{"formula": "rock-salt ScP", "sg": "Fm3̄m", "xc": "LDA", "density of states within about 0.2 eV of the Fermi level [states/eV per atom]": 0.130}